DFT results

ordered PbSe₀.₄Te₀.₆ in No. 71, (100) facet, 4.4 Å film by HSE06 (remark: doubtful: the cell's symmetry or starting geometry may have kept it from a lower structure) → film thickness t from the outermost nuclear positions 2.350 Å
MoSbTi₂ in No. 123, (110) facet, 4.8 Å film by HISS → computed bandgap energy 0.00 eV
Ga₄RhSc₅ in No. 123, (110) facet, 4.7 Å film by HSE06 (remark: doubtful: it includes the strain energy of another functional's geometry) → surface energy per unit area 1.34 J/m²
LiAgHgSiSe4 in Pc by HSE06 → computed bandgap energy 1.80 eV
CdMgTe₆Zn₄ in No. 156, point defect V_{Te}⁰ (site 1 of 6), 48-atom cell, from the pure elements by r2SCAN+SOC (remark: doubtful: it includes the strain energy of another functional's geometry) → formation energy 2.53 eV
AlAuS₂ in No. 166, (11-20) facet, 12.3 Å film by r2SCAN → surface energy per unit area 0.58 J/m²
Cl₅Fr₂MoO in No. 107, (100) facet, 10.9 Å film by r2SCAN+D3(BJ)-ATM (remark: doubtful: it includes the strain energy of another functional's geometry) → surface energy per unit area 0.16 J/m²
Lu5Tl3 in P63/mcm by HSE06 → density of electronic states g(E) within roughly 0.4 eV on either side of the Fermi level 0.700 states/eV per atom
Ru₃Sc₂Sn in No. 164, point defect Ir_{Ru} (next to 6 Sc and 2 Sn), 1 in 18 by r2SCAN → lattice parameter a 4.550 Å, lattice constant c 5.435 Å, average distance from the dopant site to its 8 nearest neighbors 2.784 Å, change in average atomic volume 0.062 %
Nb₄O₅ in No. 137, point defect Fe_{Nb}, 1 in 16 by HSEsol (remark: doubtful: the cells may be in different spin or electronic states, so their differences needn't come from the stated change) → density of electronic states g(E) within roughly 0.4 eV on either side of the Fermi level 0.072 states/eV per atom
Cd2SiGePAs3 in P1 by r2SCAN → ΔHf -0.19 eV atom⁻¹
eta-Cu₂OTi₄, point defect P_{O}, 1 in 4 by HSE06 → density of electronic states g(E) within roughly 0.4 eV on either side of the Fermi level 0.329 states/eV per atom, spin polarization near the Fermi level -11.26 %, net spin magnetic moment per cell 10.82 μB, highest spin moment of any atom 0.501 μB
ZrNiSi2 in Cmcm by PBEsol → V/N 14.3 A^3/atom
V2Ru in P-3m1 by PET-OMat-S (machine-learned potential) → ΔHf -0.22 eV atom⁻¹
CuFePd₂ in No. 123, (110) facet, 5.8 Å film by PBEsol → work function Φ 4.85 eV
AlRh₃ in No. 139, (100) facet, 3.8 Å film by LDA → density of electronic states g(E) within roughly 0.2 eV on either side of the Fermi level 1.617 states/eV per atom